{"compound": "monoclinic ordered TiSi0.875Ge0.125", "space_group": "P2/m", "method": "DFT (PBE)", "shortest distance from Si to its first shell of neighbours [Å]": 2.615, "longest distance from Si to its first shell of neighbours [Å]": 2.918}
{"compound": "monoclinic Co4Ni4Si3Ge", "space_group": "Pm", "method": "DFT (PBE)", "shortest distance from Si to its first shell of neighbours [Å]": 2.256, "longest distance from Si to its first shell of neighbours [Å]": 2.766}
{"compound": "monoclinic ordered Sn0.5Si0.125Ge0.375", "space_group": "Cm", "method": "DFT (PBEsol)", "shortest distance from Si to its first shell of neighbours [Å]": 2.463, "longest distance from Si to its first shell of neighbours [Å]": 2.607}
{"compound": "monoclinic ordered Si0.5Ge0.25Sn0.25", "space_group": "Pm", "method": "DFT (PBE)", "shortest distance from Si to its first shell of neighbours [Å]": 2.371, "longest distance from Si to its first shell of neighbours [Å]": 2.649}